Q: What does r2SCAN+rVV10 give for MoCoPd₃P₅ [Pnma]?
A: The magnetic moment is 0.00 μB per atom.

Q: What does r²SCAN give for MoCu₃ [P4/mmm]?
A: The magnetic moment is 0.00 μB per atom.

Q: What does r²SCAN give for Y₃N [P6₃22]?
A: The magnetic moment is 0.54 μB per atom.

Q: What does r2SCAN+rVV10 give for LaAuS [Cmce]?
A: The magnetic moment is 0.00 μB per atom.